[HSE06] Sr2BiTaO6 [#225]: calculated E_g (direct) = 3.312 eV, direction-averaged hole mass m_h (harmonic mean) = 0.340 m_0
[HSE12] RbAuTeSe2 [#15]: calculated E_g (direct) = 2.374 eV
[mTASK] AsFBr2 [#8], in the AsFCl2 lattice: calculated E_g (direct) = 4.257 eV
[HSE06+D3(BJ)] C10H6S2 [#2], under an applied pressure of 4 GPa: calculated E_g (direct) = 2.692 eV
[r2SCAN] SrBi2O6 [#162], under an applied pressure of 5 GPa: calculated E_g (direct) = 2.064 eV
[r2SCAN0] BaPb5ZrO8 [Immm]: calculated E_g (direct) = 2.580 eV
[SCAN+rVV10] SrCdYTaO6 [#216], in the SrMgYTaO6 lattice: calculated E_g (direct) = 2.377 eV
[HSE12s] CsYS2 [#194]: calculated E_g (direct) = 3.789 eV